Within HSE06, BaO₈Rb₄SrTh₂ (C2/m) is found to have a calculated band gap in the presence of spin-orbit coupling of 4.16 eV.

Cd₇Mg₈P₃₂PtSi₁₆ (P4̄) was studied in r2SCANh, where its calculated band gap in the presence of spin-orbit coupling equals 1.19 eV, its mass density equals 3.27 g cm⁻³ and its energy relative to the most stable decomposition products equals 27 meV per atom.

GaLiMg₆Te₈ (F4̄3m) was studied in HSE06, where its calculated band gap in the presence of spin-orbit coupling equals 1.14 eV.

Within r2SCANh, Tl2Mg15Be15S32 (P-4) is found to have a calculated band gap in the presence of spin-orbit coupling of 1.26 eV, a mass density of 2.68 g cm⁻³ and an energy relative to the most stable decomposition products of 99 meV per atom.

Ag₄Hg₄O₁₆PV₃ (C2) was studied in HSE06, where its calculated band gap in the presence of spin-orbit coupling equals 2.82 eV.

HfMo₅O₃₆Y₁₈ (P3̄) was studied in r2SCAN+U, where its calculated band gap in the presence of spin-orbit coupling equals 1.42 eV.

Within HSE06, Hf7AsO16 (P1) is found to have a calculated band gap in the presence of spin-orbit coupling of 3.08 eV.

Within HSE06, Na5In2Ga3O10 (I-4) is found to have a calculated band gap in the presence of spin-orbit coupling of 3.71 eV.

AgAlS₆Te₂Zn₆ (Pmn2₁) was studied in HSE06, where its calculated band gap in the presence of spin-orbit coupling equals 2.76 eV.

Within HSE06, AgCu₃In₃LuS₁₆Si₄ (P4̄) is found to have a calculated band gap in the presence of spin-orbit coupling of 2.81 eV.

Within HSE06, O₃₀TeW₉ (P2₁) is found to have a calculated band gap in the presence of spin-orbit coupling of 2.69 eV, a mass density of 6.91 g cm⁻³ and an energy relative to the most stable decomposition products of 14 meV per atom.

W3TeO12 (P1) was studied in HSE06, where its calculated band gap in the presence of spin-orbit coupling equals 3.32 eV.